Calculated properties

r²SCAN gives SrYSi2 (space group Amm2) an average DOS within approximately ±0.4 eV of the Fermi level of 0.546 states/eV per atom and a ΔE_mix vs. Cmcm YSi and Cmcm SrSi of 107.6 meV atom⁻¹.

r²SCAN gives Cd2Si2BiAs3 (space group C2) a calculated lowest direct band-gap energy E_dir of 0.340 eV.

rVV10 predicts that Au2Bi2O2SSe (space group P4mm) (at the lattice parameters of Ag2Bi2O2SSe) has an average DOS within approximately ±0.2 eV of the Fermi level of 0.099 states/eV per atom.

GGA-PBEsol gives WCo (space group Pmma) (ε_biax = +1.5% in the (001) plane) a volume per atom of 12.9 A^3/atom.

PET-MAD-S 1.6+D3(BJ) (machine-learned potential) predicts that FrTl2NbS4 (space group I-42m) (-0.8% axial strain in the [110] direction) has a volume per atom of 31.6 A^3/atom.

MACE-MPA-0 (machine-learned potential) predicts that RhCdIn (space group Imma) has a G_H of 41.30 GPa, a Young's modulus E in the Hill approximation of 105.2 GPa, a maximum zone-centre vibrational frequency of the computational cell of 208.5 cm⁻¹, a ΔE_mix vs. I4/mcm RhIn2 and I4/mcm RhCd2 of -27.69 meV atom⁻¹, a polycrystalline Poisson's ratio ν (Hill average) of 0.274 and an isotropic aggregate V_P of 3.971 km s⁻¹.

GGA-PBEsol gives SbNO (space group P32) (remark: doubtful) an average high-frequency dielectric constant of 5.403 and a long-wavelength index of refraction (isotropic average) of 2.324.

r2SCAN+rVV10 gives Cd2Zn2Se3Te (space group Cm) a volume per atom of 26.7 A^3/atom.

mBEEF gives TiIr2Al (space group Fm-3m) a heat of formation of -1.01 eV per atom.

DFT-LDA predicts that Li5Pd (space group P-62m) has an average DOS within approximately ±0.2 eV of the Fermi level of 0.338 states/eV per atom.

GGA-PBEsol predicts that Ta3Pt4Cu (space group Pmmm) has a volume per atom of 15.3 A^3/atom.

MS1 gives NaRuF6 (space group R-3) (ε_biax = +1% in the (0001) plane) a maximum local spin moment of 2.170 μB, a strain energy E_s of -0.317 meV atom⁻¹ and a mean biaxial stress (tension positive) of 0.078 GPa.